| crystal | space group | method | average volume per atom [A^3/atom] |
|---|---|---|---|
| tetragonal Pt2CuSn | I4/mmm, #139 | LDA | 15 |
| cubic MgPd2In3 | Fd-3m, #227 | r2SCAN | 19 |
| orthorhombic La3PtSn | Pnma, #62 | r2SCAN+rVV10 | 31 |
| cubic Ir7Al | Fm-3m, #225 | r2SCAN | 14 |